DFT results

Crystal	Symmetry	Case	Method	Remark	Result
a-In-Zn-O (In:Zn = 1:2) containing an H_i defect	-	average over samples	DD-PBE0 + transition-state theory with r2SCAN prefactors	a learned potential made the glass; the activation energy is too high, to judge by measurements	log10 of the defect diffusion coefficient in cm²/s for charge state +1 at 100 °C -18.0; log10 of the defect diffusion coefficient in cm²/s for charge state +1 at 200 °C -14.4; log10 of the defect diffusion coefficient in cm²/s for charge state +1 at 300 °C -12.0; log10 of the defect diffusion coefficient in cm²/s for charge state +1 at 400 °C -10.4
amorphous In-Zn-O with In:Zn = 2:1	-	In atom (bonded to 6 O at 2.09 to 2.41 Å), defect-free, melt-quenched sample 2	HSE06 on r2SCAN geometries	such values missed their lab check, which had only other elements; a learned potential made the glass	C_Q (e²qQ/h) of ¹¹⁵In -323 MHz
cubic Ir	Fm-3m	unsupported 1.78-nm-thick nanosheet with (111) faces, made, slab of 8 atomic layers, ordered N adlayer (7.8 atoms/nm²) on the top surface	r2SCAN meta-GGA	the adsorbed layer is unstable against desorbing as molecules	N height above the topmost atom of the film 1.12 Å; d_min(N_ads–Ir) 1.92 Å
gaseous MoCl2I	-	name: dichloroiodomolybdenum	binary-encounter-Bethe (BEB) theory on Hartree-Fock orbitals with an ωB97M-V threshold	not checked against measurements; Hartree-Fock's electronic state may differ from DFT's	maximum total EI cross section 14.9 Å²; electron kinetic energy at the ionisation cross-section peak (E_peak) 66 eV
monoclinic HfO₂	P2₁/c	N in an interstitial position next to N in an interstitial position (Nᵢ–Nᵢ), charge +4, Ci symmetry, local vibrational mode: the 5th highest of 5, shared by the defect's N and N	r2SCAN meta-GGA	its lab check passed, but had no case like this; may lie within the host's longitudinal optical band	¹⁴N → ¹⁵N isotope shift of the harmonic frequency with both defect N atoms substituted -23.1 cm^-1
reaction C₂H₄* + O* → CH₂CH* + OH* on the Mo(110) surface	-	-	harmonic transition-state theory on RPBE//rev-vdW-DF2	-	200 °C forward rate constant per site at unit coverages, log10(k/s⁻¹) -1.5; 300 °C forward rate constant per site at unit coverages, log10(k/s⁻¹) 1.1; 400 °C forward rate constant per site at unit coverages, log10(k/s⁻¹) 2.9; lg(k_rev/s⁻¹) at 300 °C, site-normalised, unit coverages 6.7
DEZ adsorbed on the clean Pd(111) surface	-	coverage 0.95 per nm², reacted: split into ZnC2H5 (on Pd) and C2H5 (on Pd), 1 Zn-C bond opened	r2SCAN+rVV10	-	nonlocal correlation contribution to the adsorption energy (dispersion) -0.59 eV
HfBr₄ adsorbed on the α-cristobalite SiO₂ (101) surface (4.9 single silanols nm⁻²)	-	adsorbed as the whole molecule, 0.61 per square nanometre	r2SCAN+rVV10	-	net QTAIM charge of the adsorbate 0.03 e; vacuum-level change caused by the adsorbate 0.67 eV
Ru on Ta's site in amorphous Cu50Ta50	-	mean over sites	RPBE on r2SCAN geometries	not checked against measurements; a learned potential made the glass; only 2 sites gave a value	substitution energy with bulk Ru and bulk Ta as reference states -0.47 eV
the transition state in the aqueous oxidation of the Ge-Ge bond of Ge(GeH3)2(OH)-GeH3 (a cluster model of germanium) by peracetic acid	-	3 further explicit waters, etchant at 1 mol/L, one-step oxidation; at this point: 3 Ge-O bonds form, Ge-Ge breaks and O-O breaks	ωB97M-V/SMD//B3LYP-D4	probably too high, as this functional overestimates saddles with a long O-O bond	Ge–Ge(leaving group) Wiberg bond index 0.68; IAO net charge q(Ge) of the central atom 0.50 e; IAO charge on the leaving Ge 0.35 e; forming-bond Ge–O Wiberg index 0.26
Sc-substituted wurtzite AlN (41.7% cation-site substitution)	-	(0001) film, εxx = εyy = +3%, single SQS cell (Al₂₈Sc₂₀N₄₈)	GGA-PBEsol	not checked against measurements	static dielectric tensor component ε11 = ε22 at constant strain (3 ∥ c) 10.77; ε∥(0) for E ∥ c at fixed strain 27.32
a-InGaZnO (In:Ga:Zn = 2:1:2)	-	O atom (bonded to 2 In, 1 Ga and 1 Zn at 1.87 to 2.24 Å), defect-free, melt-quenched sample 4	HSE06 on r2SCAN geometries	such values missed their lab check; a learned potential made the glass	¹⁷O quadrupolar coupling constant C_Q 2.80 MHz
the gas-phase dissociation NbOCl3 → NbOCl2 + Cl	-	-	CCSD(T)//ωB97X-D3(BJ)	not checked against measurements; some of this molecule's thresholds have a large triples correction	BDE at 0 K 4.46 eV
a-InGaZnO (In:Ga:Zn = 1:3:2)	-	O atom (bonded to 2 Ga and 1 Zn; 2.67 Å from the defect) at interstitial H (charge -1; as H on metal; nearest metals Zn at 1.7 Å, Zn at 1.7 Å, Ga at 2.8 Å, Ga at 3.0 Å and Ga at 3.4 Å)	r2SCAN meta-GGA	not checked against measurements; a learned potential made the glass; usually not the lowest form at this charge; without the cell's charged background, about 0.2 eV higher per unit of positive charge; with the core hole its sign may differ	O 1s binding energy shift in the initial-state approximation, relative to the O mean in the pristine film 0.22 eV; initial-state O 1s core-level shift (CLS) from the same atom's binding energy in the pristine structure -0.06 eV
Al-doped Rh Σ5 (210)[001] symmetric tilt grain boundary (fcc)	-	0.81 nm² per solute atom	r2SCAN meta-GGA	not checked against measurements; the host has moments that may be an artifact	surface binding energy of the solute relative to a substitutional site in bulk Rh, negative for binding, at the most stable site on either fracture surface -0.39 eV
bare W(110)	-	WOCl4 adsorbed on a full inhibitor layer of butanethiol (bound by BuSH → C4H9* + S* + ½ H2; 2.7 per nm²), 1.48 nm² cell	transition-state theory on rev-vdW-DF2//r2SCAN+rVV10	not checked against measurements; each molecule is taken to wait as the bound ion; the adsorbed precursor is ionized, so this holds only at about one per cell; with estimated vibrations	Arrhenius parameter Ea of molecular desorption at 400 °C 1.22 eV; 250 °C rate constant for desorption as the intact molecule, as log10(k/s⁻¹) 4.9; 400 °C rate constant for desorption as the intact molecule, as log10(k/s⁻¹) 7.6; 550 °C rate constant for desorption as the intact molecule, as log10(k/s⁻¹) 9.2
single Sn adatom on a freestanding 1T-SnSe₂ monolayer	-	-	rev-vdW-DF2	depends on the cell's size; a carrier spreads over the cell; not checked against measurements	binding energy of the free neutral atom to the sheet (positive if bound) 3.59 eV
gaseous SiH3(nBu)	-	name: butylsilane	ωB97M-V//ωB97X-D3(BJ)	not checked against measurements	vertical IP 10.50 eV; adiabatic ionisation energy 9.51 eV
gas-phase DI channel e⁻ + SiCl₂I₂ → 2e⁻ + SiClI₂⁺ + Cl	-	-	r2SCAN-D4//ωB97X-D3(BJ)	not checked against measurements	thermochemical onset at 0 K 11.76 eV
m-ZrO₂	-	Rh incorporated on the Zr sublattice (RhZr), net spin moment: 0 μB for charge -1, 1 μB for charge -2	HISS	one charge is never the lowest (negative U); the host also self-traps holes; such values missed their lab check	vertical transition energy for radiative hole capture, initial charge state -2 2.99 eV; vertical photoionization energy for hole emission from charge state -1 5.89 eV
Si3Ge (P-4m2) with In on 2.08% of the Si sites (7.5×10²⁰ cm⁻³)	-	ordered alloy, periodic array of neutral dopants, site beside 2 Si and 2 Ge, at the undoped r2SCAN lattice, site symmetry mm2, no spin-orbit coupling	TASK on r2SCAN geometries	not checked against measurements; another form is close in energy, and other methods may prefer it	doping-induced valence band edge shift (aligned at the host cores) 0.166 eV; Bloch character retained by the valence band edge 90 %; In character of the VBM 5.1 %; energy shift of the bottom of the conduction band on doping, with the cores of the host atoms lined up 0.048 eV; spectral weight retained by the conduction band edge 96 %; In share of the CB edge 1.1 %
the aqueous cleavage of the Si-Cl bond of Si(SiH3)3-Cl (a cluster model of silicon after a halogen's etch) by F⁻	-	6 further explicit waters, etchant at 1 mol/L, associative path	LC-ωPBE-D3(BJ)/SMD//B3LYP-D4	this method missed its lab check; no saddle was found, so a constrained structure stands in for it	relative Gibbs energy of TS1 (Si-F formation, 25 °C, separated reactants taken as zero) 26.0 kJ/mol; ΔG(isolated reactants → transition state 2) for cleavage of the Si–Cl bond at 25 °C 34.8 kJ/mol
amorphous In-Ga-O with In:Ga = 1:5	-	Ga atom (bonded to 4 O; 3.07 Å from the defect) at interstitial H (charge -1; as a hydroxyl; nearest metals Ga at 2.6 Å, Ga at 2.6 Å, In at 2.8 Å, Ga at 3.1 Å and Ga at 3.1 Å)	HSE06 on r2SCAN geometries	such values missed their lab check; a learned potential made the glass; metals trap two of the electrons, and in HSE06 such forms are almost never as stable as charge +1	C_Q(⁷¹Ga) -5.9 MHz
amorphous Ga-Zn-O with Ga:Zn = 1:2	-	Zn atom (bonded to 3 O and 1 H; to 4 O without the defect; 1.75 Å from the defect) at an O vacancy holding one H (charge +1; as H on metal; the missing O was bonded to 4 Zn; nearest metals Zn at 1.8 Å, Zn at 2.0 Å, Zn at 2.5 Å, Zn at 3.0 Å and Ga at 3.0 Å)	LAK on r2SCAN geometries	such values missed their lab check; a learned potential made the glass	C_Q (e²qQ/h) of ⁶⁷Zn 5.6 MHz
(100)-(2×1) Si₀.₅Ge₀.₅ with one F on each dimer atom	-	etch step F2(g) → F (on a further Si) + F (on its neighbour Si and a further Ge), with the surface's Si-Ge parted (the first reaction of F2 near the Si-Ge dimer bond of (*Ge)(*GeF)(*Si)SiF), starting geometry around one Si atom: bonds of 1.59 Å (Si-F), 2.36 Å (Si-Si), 2.39 and 2.47 Å (Si-Ge), in a cell of 1.22 nm²	transition-state theory on RPBE//r2SCAN+rVV10	r2SCAN+rVV10 missed its lab check on barriers; another bond may react more easily; one random arrangement of the alloy	log10 of the rate of passing over the activation barrier in s⁻¹ per available site, gas reactant at 1 Torr, 25 °C -3.8; log10 of the rate of passing over the activation barrier in s⁻¹ per available site, gas reactant at 1 Torr, 250 °C -1.0; log10 of the rate of passing over the activation barrier in s⁻¹ per available site, gas reactant at 1 Torr, 600 °C 0.7
reaction Mo(OH)* + H* → Mo* + H2O* on Mo/N-terminated β-Mo2N(001)	-	-	r2SCAN+rVV10//rev-vdW-DF2	the same calculation in rev-vdW-DF2 missed its lab check; the saddle is only one stage's, and another may be higher; a much lower path may exist; DFT didn't follow the whole path	ETS − EIS, with the reactants adsorbed separately as the initial state 2.03 eV
amorphous WO₃ surface bearing 4.1 OH groups per square nanometer, a model of the native oxide on W metal	-	(1,3-cyclohexadiene)(p-cymene)ruthenium adsorbed, surface cell area 1.46 nm²	HSE06-D3(BJ)//r2SCAN+rVV10	not checked against measurements; an electron probably moves on adsorption; its electronic state is in doubt; one patch of a glass that a learned potential made; the adsorbed molecule is an ion	molecular adsorption energy, E(surface + molecule) − E(surface) − E(molecule) -1.24 eV
Al(CH3CH(CH2)CH3)2Br adsorbed on Al-terminated Al3Ta(110)	-	-	RPBE//rev-vdW-DF2	the same calculation in rev-vdW-DF2 missed its lab check; some starts fell apart, so it may be short-lived	Ead (negative = bound) -0.20 eV; E_f (vs. Al(s), HBr(g), CH₄(g), H₂(g)) 5.04 eV
gaseous GeH2(PMe3)⁻	-	doublet, in loosely held pieces, anion of: dihydrido(trimethylphosphine)germanium	ωB97X-D3(BJ)	the ion is at best metastable	zero-point energy 3.395 eV
β-Si₃N₄	P6₃/m	B incorporated on the Si sublattice next to C incorporated on the N sublattice (BSi–CN), charge +1, spin 1/2, on the N site with 3 Si at a mean 1.73 Å, about C1 symmetry, nucleus: Si with 4 N at 1.71 to 1.91 Å, 2.81 Å from the atom with the most spin	r2SCAN on HSE06 geometries	the isotropic part lacks core polarization	²⁹Si a_iso -59.8 MHz; axial spin-dipolar term b of the ²⁹Si A-tensor (A∥ = a_iso + 2b) -3.85 MHz
Y-substituted wurtzite GaN (33.3% cation-site substitution)	-	0 GPa, Ga₃₂Y₁₆N₄₈ quasirandom supercell, single configuration	GGA-PBEsol	not checked against measurements	unit-cell parameter a 3.397 Å; lattice parameter c 5.293 Å
water-induced Si–O bond rupture in the HSQ model compound SiH₂(OSiH₃)–OSiH₃ in aqueous media	-	associative pathway in pure water, 3 extra explicit H2O	B3LYP-D4/C-PCM	this method missed its lab check	Gibbs free energy at 25 °C of the upper point relative to the lower point (points taken from the ωB97M-V barrier) 84.8 kJ/mol